When RbTlCaF4 (rubidium thallium calcium fluoride) (I4mm) is calculated with r2SCAN, the Rb 4p orbital occupancy per atom is 6.0, the rubidium 4p band centre (filled states only, valence band top at zero) is -8.10 eV, the Tl 6s orbital occupancy per atom is 1.9, the thallium 6s band centre (filled states only, valence band top at zero) is -2.26 eV, the Tl 6p orbital occupancy per atom is 0.4 and the thallium 6p band centre (filled states only, valence band top at zero) is -2.10 eV.
We ran HSE06 on calcite-type FeBO3 (R-3c) and found that its maximum absolute local magnetic moment on Fe (atomic-sphere integration) is 4.10 μ_B. Experiment gives FeBO3 (R-3c) an ordered moment of 4.7 μB (for Fe, 77 K).
When Sr2Ag3Ga2 (Cmcm) is calculated with r2SCAN, the elastic stiffness constant C11 is 77.7 GPa, the elastic stiffness constant C12 is 23.7 GPa, the elastic stiffness constant C13 is 42.0 GPa, the elastic stiffness constant C22 is 88.3 GPa, the elastic stiffness constant C23 is 32.3 GPa and the elastic stiffness constant C33 is 76.1 GPa.
We ran r2SCAN+U shifted to the HSE06 gap on Li2CrO2 (lithium chromium oxide) (Immm) and found that its direct absorption onset at α = 1 μm⁻¹ is 3.56 eV, its calculated onset–gap separation (E_onset − E_gap) is 0.19 eV, its direct absorption onset at α = 10 μm⁻¹ is 3.66 eV, its linear absorption coefficient (direct transitions, 589 nm) is 0.00 per μm and its η_max of an ideal 0.5 μm thick solar cell (direct transitions only) is 1.1 %.
When CeAm2N3 (cerium americium nitride) (Immm) is calculated with r2SCAN, the local magnetic moment on Ce is 0.48 μ_B and the local magnetic moment on Am is 5.69 μ_B.
When SrAl3Si (I4mm) is calculated with r2SCAN, the shortest Al–Si distance is 2.56 Å and the shortest Sr–Si distance is 3.40 Å.
We ran r2SCAN on TaMnFe4 (F-43m) and found that its density of states at the Fermi level with spin-orbit coupling is 0.43 per eV per atom and its E_coh with spin-orbit coupling is 4.97 eV/atom.
When K2PdWS4 (potassium palladium tungsten sulfide) (Fddd) is calculated with r2SCAN+rVV10, the calculated VBM–CBM gap is 0.99 eV.
We ran r2SCAN on Ac3WO6Cl3 (P63/m) and found that its V_zz(Ac) is -8.98 ×10²¹ V/m², its actinium electric field gradient (EFG) asymmetry parameter is 0.64, its V_zz(W) is -47.1 ×10²¹ V/m², its tungsten electric field gradient (EFG) asymmetry parameter is 0.00, its V_zz(O) is 4.21 ×10²¹ V/m² and its oxygen electric field gradient (EFG) asymmetry parameter is 0.85.
We ran r2SCAN+U on Cs2Co3RhF12 (C2/m) and found that its average partial charge on cesium by Bader partitioning is 0.95 e, its average partial charge on cobalt by Bader partitioning is 1.71 e, its average partial charge on rhodium by Bader partitioning is 1.72 e and its average partial charge on fluorine by Bader partitioning is -0.73 e.
We ran r2SCAN on intermetallic ScMg2Al (Cmcm) and found that its color coordinate L* is 82, its CIE a* is 0.00, its color parameter b* is 6 and its C* (CIELAB color) is 6.
When KYbBr3 (potassium ytterbium bromide) (Cm) is calculated with r2SCAN+rVV10, the atomic volume is 35.9 Å^3/atom.
When intermetallic La6CoRu (R-3) is calculated with r2SCAN, the width of the photon-energy range with hyperbolic dispersion is 0.00 eV and the average interband ε₂ between 800 and 2500 nm is 41.
We ran r2SCAN+rVV10 on C10H15Br2N3Zn (P-1) and found that its calculated lowest direct bandgap is 2.57 eV.
When Zr3TlS (Cmcm) is calculated with r2SCAN, the resistivity–mean free path product along the worst axis is 28.0 ×10⁻¹⁶ Ω m².
When Sc2GeO5 (C2/c) is calculated with r2SCAN, the modulus of rigidity is 67.4 GPa, the tensile modulus is 176 GPa, the Poisson coefficient is 0.31, the calculated density is 3.97 g/cm3, the modulus of hydrostatic compression is 153 GPa and the universal elastic anisotropy (A_U) is 0.41.